Computed values

formula	symmetry	system	method	remark	principal ¹¹B hyperfine coupling constant of smallest magnitude [MHz]	principal ¹¹B hyperfine coupling constant with the second-largest absolute value [MHz]	¹¹B principal hyperfine component A_zz (largest in magnitude) [MHz]	core polarisation term of the ¹¹B isotropic HFCC [MHz]
h-BN	P63/mmc	C on B's site next to a vacancy of B, at the measured lattice, charge -1, spin 1/2, about Cs symmetry, nucleus: B with 3 N at 1.39 to 1.50 Å, 1.39 Å from the atom with the most spin	hybrid DFT (HSE06)	in a test radical the isotropic part was over 25% off the all-electron value	1.13	-1.73	15.8	0.21